DFT results

We ran r2SCAN on CsCoS₂ (space group Immm) (-2.25% (100) biaxial strain) and found that its longest distance from Co to its first shell of neighbours is 2.219 Å and its strain normal to the (100) plane is 1.142 %.